Calculated properties

Within r2SCAN+D3(BJ)-ATM, the (0 1 0) orthorhombic LaYPt$_2$ surface (#38) (thickness t = 5.7 Å) is found to have a surface energy of 1.48 J/m2.

The (111) surface of Rb2NbCl6 (Fm-3m) (11.5 Å film) was studied in WC (remark: doubtful: it includes the strain energy of another functional's geometry), where its surface energy equals 0.08 J/m2.

Within PET-OMAD-S (machine-learned potential), the (1 0 0) monoclinic Ta$_4$MoVC$_6$ surface (#12) (thickness t = 9.3 Å) is found to have a surface energy of 3.34 J/m2.

The (101) surface of Fe5PtPd4 (P4/mmm) (10.6 Å film) was studied in EAM (force field), where its surface energy equals 1.99 J/m2.

the (1 0 0) monoclinic Ba$_2$PdPH surface (#11) (thickness t = 13.0 Å) was studied in PET-OMAD-S (machine-learned potential), where its surface energy equals 0.17 J/m2.

The (11-20) surface of Ni3Au2CuSn6 (P-31m) (10.6 Å film) was studied in PBEsol, where its surface energy equals 1.05 J/m2.

the (1 0 1) tetragonal CuAl$_2$Se$_4$ surface (#121) (thickness t = 9.5 Å) was studied in PET-OMat-S (machine-learned potential), where its surface energy equals 0.53 J/m2.

Within HSEsol, the (11$\bar{2}$0) rhombohedral Cd$_2$Hg$_2$STe$_3$ surface (#160) (thickness t = 11.2 Å) (remark: doubtful: it includes the strain energy of another functional's geometry) is found to have a surface energy of 0.19 J/m2.

Within PBEsol, the (1 0 1) tetragonal MnFeAl$_4$ surface (#123) (thickness t = 5.6 Å) (remark: doubtful) is found to have a surface energy of 2.30 J/m2.

The (001) surface of LaTiO3 (C2/m) (17.5 Å film) was studied in LDA (remark: doubtful: it includes the strain energy of another functional's geometry), where its surface energy equals 1.62 J/m2.

the (1 0 0) tetragonal LaPd$_2$GaGe surface (#129) (thickness t = 6.5 Å) was studied in PBEsol, where its surface energy equals 1.30 J/m2.

The (110) surface of SrH4N2 (I41/amd) (7.7 Å film) was studied in r2SCAN, where its surface energy equals 0.37 J/m2.